DFT results

Task: estimate the r²SCAN result for Cu substituting for Ge in Ti5Ge3 in P63/mcm (1 in 12).
Answer: substitutional energy 2.0 eV

Task: estimate the PBEsol result for a Ni substitutional on Hf (Ni$_\text{Hf}$) in rock-salt hafnium carbide (1/16 substitution).
Answer: substitutional energy 6.0 eV

Q: What does PBEsol give for a Pb substitutional on Mg (Pb$_\text{Mg}$) in Au$_{3}$CuMg in C2/c, monoclinic (1/6 substitution)?
A: The substitutional energy is 1.9 eV.

Task: estimate the optB88-vdW result for a Hf substitutional on Y (Hf$_\text{Y}$) in PtSiY in Pnma, orthorhombic (1/8 substitution) (remark: doubtful: it includes the strain energy of another functional's geometry).
Answer: substitutional energy 0.7 eV

Q: What does r2SCAN+D3(BJ)+SOC give for a Ta substitutional on Ti (Ta$_\text{Ti}$) in Se$_{4}$SnTi in P-3m1, trigonal (1/6 substitution)?
A: The substitutional energy is 1.2 eV.

Q: What does mBEEF give for a vanadium substitutional on Ti (site 2 of 2) in C$_{2}$GaSeTi$_{4}$ in P-6m2, hexagonal (1/16 substitution) (remark: doubtful: it includes the strain energy of another functional's geometry)?
A: The substitutional energy is 0.7 eV.

Q: What does MACE-MPA-0 (machine-learned potential) give for Sb substituting for Ge in Pt2Ge in I4/mmm (1 in 8)?
A: The substitutional energy is 0.6 eV.

Task: estimate the LDA result for As substituting for N in AgNCO in P21/m (1 in 8) (remark: doubtful: it includes the strain energy of another functional's geometry).
Answer: substitutional energy 1.9 eV

Q: What does r²SCAN give for a F substitutional on O (F$_\text{O}$) (next to 1 Rh) in Ba$_{3}$CaO$_{9}$Rh$_{2}$ in P-3m1, trigonal (1/18 substitution)?
A: The substitutional energy is -2.2 eV.

Task: estimate the N12 result for a Bi substitutional on Te (Bi$_\text{Te}$) (next to 6 Sn) in Ge$_{2}$S$_{3}$Sn$_{4}$Te$_{3}$ in Pm, monoclinic (1/6 substitution) (remark: doubtful: it includes the strain energy of another functional's geometry).
Answer: substitutional energy 1.0 eV

Q: What does optB88-vdW give for a Sn substitutional on Ir (Sn$_\text{Ir}$) in IrO$_{6}$Sr$_{4}$ in R-3c, rhombohedral (1/4 substitution) (remark: doubtful: it includes the strain energy of another functional's geometry)?
A: The substitutional energy is -2.4 eV.

Q: What does r2SCAN+SOC give for an Al substitutional on Sn (Al$_\text{Sn}$) (site 1 of 3) in LaPtSn$_{2}$ in P2$_{1}$/m, monoclinic (1/16 substitution) (remark: doubtful: it includes the strain energy of another functional's geometry)?
A: The substitutional energy is -0.3 eV.

Task: estimate the OFR2 result for a P substitutional on As (P$_\text{As}$) (site 4 of 4) in As$_{4}$GaIn$_{7}$Sb$_{4}$ in Pm, monoclinic (1/8 substitution) (remark: doubtful: it includes the strain energy of another functional's geometry).
Answer: substitutional energy 0.1 eV

Q: What does rev-vdW-DF2 give for a Cu substitutional on Rh (Cu$_\text{Rh}$) in GaRh$_{2}$V in P4/mmm, tetragonal (1/16 substitution) (remark: doubtful: it includes the strain energy of another functional's geometry)?
A: The substitutional energy is 1.1 eV.

Q: What does r²SCAN give for a vanadium substitutional on Ni in Ni$_{3}$Si (trinickel silicide) in Pm-3m, cubic (1/24 substitution)?
A: The substitutional energy is 0.5 eV.

Task: estimate the PBEsol result for a Mo substitutional on Pd (Mo$_\text{Pd}$) in CsCl-type AlPd (1/16 substitution) (remark: doubtful).
Answer: substitutional energy 1.6 eV